| Crystal | Space group | System | Method | Remark | Incompressibility [GPa] |
|---|---|---|---|---|---|
| Au3PSSe3 | Cm | - | PET-OMat-S (machine-learned potential) | - | 24 |
| AgTiZr₂ | P4₂/mmc | - | GGA-PBEsol | - | 116 |
| Rh₃Si | P4/mmm | - | GGA-PBEsol | - | 254 |
| Si₂TaTiW₂ | Fmm2 | - | GGA-PBEsol | - | 240 |
| In4TeSe2S | Cm | - | rVV10 | - | 26 |
| CuScSe₂ | P3̄m1 | - | GGA-PBEsol | - | 88 |
| AsCaCu | P6₃/mmc | - | PET-OMAD-S (machine-learned potential) | - | 67 |
| C₂GeSnY₆ | Fm3̄m | - | HISS | - | 91 |
| AsK₂Mg₂P | P2₁/m | superlattice with 2/2 periodicity | GGA-PBEsol | - | 30 |
| GaMnV | I4mm | - | MACE-MPA-0 (machine-learned potential) | - | 146 |
| AgCu₈ | I4/mmm | - | GGA-PBEsol | - | 161 |
| CGe₄Pb | P3m1 | - | HSE | - | 49 |
| Rh₅Sn₃ | Cmmm | - | PET-OMat-S (machine-learned potential) | - | 164 |
| Hg₂SeTe₅Zn₄ | P3m1 | - | GGA-PBEsol | - | 48 |
| O₃PdSr | Cmcm | - | SevenNet-0+D3(BJ) (machine-learned potential) | doubtful: it relaxed to a cell whose proportions differ from the given one's by over 8% | 128 |
| O₇Si₂SnTi | C2 | - | GGA-PBEsol | - | 133 |
| NSc₄Se₃ | Cmmm | - | MACE-MPA-0 (machine-learned potential) | - | 92 |
| Ge₂LaMgPd₂ | P3̄m1 | - | GGA-PBEsol | - | 102 |
| CsKMgSe₂ | I4̄m2 | - | PET-OMAD-S (machine-learned potential) | - | 15 |
| Al₃CoTa₂ | R3̄m | - | EAM (force field) | doubtful: it relaxed to a cell whose proportions differ from the given one's by over 8% | 126 |
| As₂LuO₈Sc | I4̄ | - | GGA-PBEsol | - | 169 |
| CdLa₂Si | Pmmm | - | MACE-MPA-0 (machine-learned potential) | doubtful: it relaxed to a cell whose proportions differ from the given one's by over 8% | 53 |
| CaH2 | Fm-3m | - | r²SCAN | - | 46 |
| CaNi2Ga | P63/mmc | - | PET-OMat-S (machine-learned potential) | - | 63 |
| C₄Nb₂TaV | Pmmm | - | PET-MAD-S 1.6 (machine-learned potential) | - | 240 |
| GaInSe₃ | Cc | - | PET-OMat-S (machine-learned potential) | - | 21 |
| AgAuInPd | P4₂/mmc | - | GGA-PBEsol | - | 142 |
| AgAl₂Sc₃Se₈ | R3m | - | GGA-PBEsol | - | 68 |
| AgCuAl2Te4 | I-42m | - | DFT-LDA | - | 60 |
| MgZr₃ | P6̄m2 | - | PET-OMat-S (machine-learned potential) | - | 70 |
| FeLa₂NaO₆ | R3̄ | - | MACE-MPA-0 (machine-learned potential) | - | 89 |
| AlAs₃In₃Sb | Cm | - | PET-OMat-S (machine-learned potential) | - | 48 |